DFT results

| formula | space group | system | functional | remark | result |
|---|---|---|---|---|---|
| Pb₇GeO₈ | Cm | lattice fixed to that of Sn₇GeO₈ | PW91 | - | calculated bandgap 1.1 eV |
| ordered Sn₀.₂₅Ge₀.₇₅Se | Cm | - | PBE | - | cell volume per atom 25 Å^3/atom |
| Ga3PSb2 | Imm2 | - | PBEsol | - | cell volume per atom 25 Å^3/atom |
| MnAgP | P-62m | - | PBE | not the ground state | magnetic moment per atom 1.4 Bohr magnetons per atom |
| GeSiN₂O | P1 | P1 atomic arrangement with 52% mixed pairs | PBE | - | E − E(Cm ordering) -1.643 meV/atom |
| InB₅N₆ | P-62m | - | rev-vdW-DF2 | - | cell volume per atom 10 Å^3/atom |
| rhombohedral Sb | R-3m | - | r²SCAN | - | Γ-point frequency of the computational cell's topmost phonon branch 157.3 cm-1 |
| BeZnO2 | P3m1 | - | AM05 | - | formation energy -2.0 eV per atom |
| KCdSb | P4/nmm | +0.75% uniaxial strain parallel to [110] | r²SCAN | - | cell volume per atom 32 Å^3/atom |
| ordered Mg₀.₂₅Cd₀.₇₅S₀.₂₅Se₀.₇₅ | R3m | sheared by +1.8% between the [1-100] and [11-20] axes | optB88-vdW | - | calculated direct band gap 0.829 eV |
| Nd₂Mn₂In | P4/mbm | - | PBE | - | formation energy 0.0 eV per atom |
| CuZnO2 | P-4m2 | - | PBE | - | isotropic aggregate V_P 5.462 km s⁻¹; aggregate shear-wave velocity V_S 2.273 km s⁻¹; Debye temperature (elastic) 334.1 K |